Simulation summary

When an added Mg atom (bonded to 5 O at 2.01 to 2.20 Å; 3.0 Å into the orthorhombic Hf0.5Zr0.5O2 from the electrode's outer plane that the polarization points towards) at Mg on Hf's site (3.0 Å into the orthorhombic Hf0.5Zr0.5O2 from the electrode's outer plane that the polarization points towards) in a stack of TiN(111)/orthorhombic Hf0.5Zr0.5O2/TiN(111) stack with 5.6 additional O atoms per nm² is calculated with LAK ΔSCF on r2SCAN geometries (remark: atoms' shifts narrowly missed their lab check; one small model of the interface; the oxide has a head-to-head domain wall; the oxide's binding energies are probably too high), the core-level Mg 2p binding energy (from the Fermi level, calibrated to one measured line) is 51.95 eV.